* Co6Cu(0 0 1) surface (space group C2/m, no. 12), d_slab = 7.3 Å: DFT-r2SCAN net magnetic moment 1.6 μB/atom
* PdCu6Zn (space group P-6m2), Ag substituting for Zn, 1 in 6: DFT-r2SCAN substitution energy 0.6 eV
* Ca2IrRhAl (space group Imm2, no. 44): r2SCAN-L density of states within about 0.4 eV of the Fermi level 0.464 states/eV per atom
* ScAlN2 (space group R3m), C substituting for N (next to 4 Sc), 1 in 16: DFT-PBEsol net spin moment of the cell 1 μB, largest spin moment on one atom 0.474 μB